Experimentally, LaH2 (Fm-3m) has a Debye temperature of 243 K. With PBE, we obtain for fluorite-type LaH2 in Fm-3m a second-order elastic constant C44 of 47.28 GPa, a Poisson's ratio (Voigt–Reuss–Hill average) of 0.272, a v_L (polycrystal) of 4.561 km s⁻¹, a polycrystalline transverse sound velocity of 2.551 km s⁻¹ and a Debye temperature from elastic constants of 342.0 K.